First-principles data

With ωB97M-V//r2SCAN+rVV10, we obtain for H2O adsorbed on a full inhibitor layer of HCOOH (bound by HCOOH + OH* → CHO2* + H2O; 4.1 per nm²) on a-SiO₂ with a surface OH coverage of 4.1 per nm² (cell footprint 1.45 nm²) (remark: r2SCAN+rVV10 missed its lab check on layers' densities and losses; one patch of a glass that a learned potential made; the reference surface relaxed to a lower form; the slab has a lower form) a molecular adsorption energy (negative if bound) of -0.54 eV.
Calculations on isopropoxodimethylaluminium adsorbed on a full inhibitor layer of (dimethylamino)trimethylsilane (bound by SiMe3(NMe2) → SiC5H14N* + ½ H2; 2.0 per nm²), less one molecule per cell, on W(110) (clean surface) (cell footprint 1.48 nm²) with rev-vdW-DF2//r2SCAN+rVV10 (remark: not checked against measurements) yield a molecular adsorption energy (negative if bound) of -2.54 eV.